Formula & Space group & System & Functional & Result \\
\hline
Mo2V2S3Te5 & P3m1 & neutral S-site vacancy (site 2 of 3), 36-atom supercell & r2SCAN+rVV10 & mean outward shift of the defect site's first shell of neighbours 0.582 Å; largest shift of a host atom 1.966 Å \\
Mo2IrNiGe2(0 0 1) surface & P-4m2 & 18.9 Å thick film & BLYP & work function 3.61 eV \\